hexagonal WC (P6̄m2), Pᵢ, alternative low-energy site, P coordinated by 3 C, 1.68 Å from the nearest ideal C position by r²SCAN -> net Bader charge of phosphorus 0.67 e, volume of the P atom's Bader basin 7.8 Å3